Simulation summary

LDA gives Mg2CdY3PtCu2 in Amm2 (remark: doubtful: it includes the strain energy of another functional's geometry) an energy of mixing ΔE_mix (reference states: Mg3Y3PtCu2 and Cd3Y3PtCu2, both in space group P-62m) of -9.133 meV per atom.